DFT results

Bi on the Sn site in cassiterite (SnO2) (overall spin moment 1 μB when the defect charge is 0, 0 μB when it is -1) was studied in DD-r²SCAN (remark: such values missed their lab check), where its relaxation energy (charge 0, from the geometry of charge -1) equals 0.85 eV, its Huang Rhys factor (charge 0, from the geometry of charge -1) equals 14, its effective phonon energy (charge 0, along the 0/-1 configuration coordinate) equals 53 meV, its relaxation energy (charge -1, from the geometry of charge 0) equals 0.83 eV, its Huang Rhys factor (charge -1, from the geometry of charge 0) equals 14 and its effective phonon energy (charge -1, along the 0/-1 configuration coordinate) equals 52 meV.